Simulation summary

- rutile stannic oxide [P4₂/mnm], Sn vacancy, charge -3, spin 1/2, about C1 symmetry, nucleus: Sn with 6 O at 1.94 to 2.10 Å, 4.74 Å from the atom with the most spin: DD-PBE0 on HSE06 geometries N↑ − N↓ in the atom's Voronoi cell 0.000 electrons
- amorphous Ga-Zn oxide (Ga:Zn = 1:1), O atom (bonded to 2 Ga and 2 Zn; 3.17 Å from the defect) at interstitial H (charge -1; as a hydroxyl; nearest metals Ga at 2.4 Å, Ga at 2.5 Å, Zn at 2.5 Å, Ga at 2.7 Å and Ga at 2.9 Å): HSE06 on r²SCAN geometries (remark: such values missed their lab check; a learned potential made the glass; metals trap two of the electrons, and in HSE06 such forms are almost never as stable as charge +1; includes a lasting rearrangement of the glass) ¹⁷O QCC (C_Q) -3.37 MHz
- two-layer PtSe₂ with antiparallel alignment and atomic planes ordered AbC AcB from bottom to top, 8 GPa out-of-plane compression, bottom-to-top site notation, anions capitalized: rev-vdW-DF2 with spin-orbit coupling (remark: not checked against measurements) V_top − V_bottom (mean electrostatic potential at each layer's atoms) 125.0 mV
- ZnS [P63mc], prismatic stacking fault on (11-20), with a shift of 1/2[1-101]: LDA on r²SCAN geometries (remark: not checked against measurements) fault energy per unit area 418 mJ/m²